First-principles data

trigonal Sb4AsTe7 (P-3m1) by r2SCAN+D4 → formation energy -0.1 eV/atom
Mn2NbS6 (C2/m) by r2SCAN+rVV10 → formation energy -0.9 eV/atom
trigonal KBaIr (P-3m1) by DFT-r2SCAN → formation energy -0.2 eV/atom
Tl3ErSe3 (P21/m) by DFT-r2SCAN → formation energy -1.1 eV/atom
cubic cobalt (Co) (Fm-3m), non-spin-polarized by r2SCAN+rVV10 → formation energy 0.5 eV/atom; vs lab value: Co (β, fcc, Fm-3m): formation enthalpy 0.11 kcal/mol (298 K, relative to hexagonal α-Co)
tetragonal Ir4Si5 (P-4c2) by r2SCAN+rVV10 → formation energy -0.7 eV/atom
cubic TiGe (P213) by DFT-r2SCAN → formation energy -0.5 eV/atom
tetragonal SmCuSb2 (P4/nmm) by DFT-r2SCAN → formation energy -0.8 eV/atom
Rb2HgO2 (I4/mmm) by r2SCAN+rVV10 → formation energy -1.2 eV/atom
tetragonal BiScO4 (I41md) by r2SCAN+rVV10 → formation energy -2.2 eV/atom
trigonal Fe7Ni2 (P-3m1) by DFT-r2SCAN → formation energy 0.0 eV/atom
orthorhombic Sn2Nb2O7 (Cmc21) by DFT-HSE06 → formation energy -2.1 eV/atom
cubic PmSe (Fm-3m) by DFT-r2SCAN → formation energy -2.1 eV/atom
tetragonal RbLiTe (P4/nmm) by DFT-r2SCAN → formation energy -1.3 eV/atom
tetragonal Pt12Si5 (I4/m) by DFT-r2SCAN → formation energy -0.6 eV/atom
tetragonal Ta16H (P-4m2), non-spin-polarized by DFT-r2SCAN → formation energy 0.0 eV/atom
tetragonal Zr2SiAs3 (P-4m2) by DFT-r2SCAN → formation energy -0.9 eV/atom
orthorhombic BaYCuS3 (Cmcm) by DFT-r2SCAN → formation energy -2.0 eV/atom
TiTa3Nb2 (Cmmm) by DFT-r2SCAN → formation energy 0.0 eV/atom
cubic LiZr63 (Im-3m) by DFT-r2SCAN → formation energy 0.1 eV/atom
orthorhombic Pb27Sn8MoTe36 (Pmm2) by r2SCAN+rVV10 → formation energy -0.4 eV/atom
monoclinic Y3SbTe2 (C2/m) by r2SCAN+rVV10 → formation energy -1.5 eV/atom
hexagonal BaAgHg (P-6m2) by DFT-r2SCAN → formation energy -0.4 eV/atom
hexagonal Zr4GaC2 (P63/mmc) by r2SCAN+rVV10 → formation energy -0.8 eV/atom
Hf2ZrN4 (C2/m) by DFT-r2SCAN → formation energy -1.8 eV/atom
trigonal Mg2Rh3Bi (P-3m1) by DFT-r2SCAN → formation energy -0.4 eV/atom
orthorhombic BaZnS2 (Pnma) by r2SCAN+rVV10 → formation energy -1.7 eV/atom
orthorhombic Sn16O31Te (Fmm2), non-spin-polarized by r2SCANh → formation energy -1.7 eV/atom
Ag8Cu8Zn7HfSn8Se32 (P1) by r2SCAN+rVV10 → formation energy -0.4 eV/atom
rhombohedral K4CaBr6 (R-3c) by r2SCAN+rVV10 → formation energy -2.1 eV/atom
KY18Cu5Si6S42 (R3) by r2SCANh → formation energy -1.8 eV/atom
niobium trisulfide-I by vdW-DF3-opt2 → formation energy -0.9 eV/atom